First-principles data

- Li₃Mg₂NbO₆ (space group Fddd, orthorhombic): r2SCAN meta-GGA EFG Vzz (Mg) 0.04 ×10²¹ V/m², (Vxx − Vyy)/Vzz at the Mg site 0.76, Mg quadrupolar coupling constant CQ (absolute value) 0.192 MHz, highest NQR transition frequency for Mg 0.053 MHz, EFG Vzz (Nb) -1.14 ×10²¹ V/m², (Vxx − Vyy)/Vzz at the Nb site 0.67